4H-SiC, boron atom occupying a carbon lattice site paired with a fluorine interstitial (B_C–F_i), 4H polytype, charge -1, spin 1/2, on the quasi-cubic site of C, about Cs symmetry, nucleus: Si with 1 F at 1.88 Å, 3 C at 1.88 to 1.94 Å and 1 B at 2.03 Å, 2.03 Å from the atom with the most spin, mean of 2 alike | r2SCAN on HSE06 geometries (remark: this charge is never the stable one) | spin-up minus spin-down electron count in the atom's Voronoi cell: 0.057 electrons
monoclinic HfO2 (space group P2_1/c, #14), scandium atom occupying a hafnium lattice site paired with a tungsten atom occupying a hafnium lattice site (Sc_Hf–W_Hf), charge +2, spin 1/2, about C1 symmetry, nucleus: W with 7 O at 1.85 to 2.25 Å, part of the defect, 3.66 Å from the atom with the most spin | DD-PBE0 on HSE06 geometries | spin-up minus spin-down electron count in the atom's Voronoi cell: -0.003 electrons
monoclinic ZrO2 (space group P21/c), Ru on Zr's site, charge 0, spin 1, about C1 symmetry, nucleus: Zr with 7 O at 2.06 to 2.30 Å, 3.34 Å from the atom with the most spin | HSE | spin-up minus spin-down electron count in the atom's Voronoi cell: 0.002 electrons | s contribution to the site's PAW-sphere spin magnetisation: 0.002 electrons | integrated p spin density inside the atomic PAW sphere: 0.001 electrons | atomic d spin population ρd (PAW sphere): 0.001 electrons